formula	symmetry	method	V/N [Å^3/atom]
Tl$_{2}$BH$_{4}$Br	R3m	r²SCAN+rVV10	18.4
TiCu$_{3}$CsSe$_{4}$	P2$_{1}$/m	DFT-r2SCAN	25.0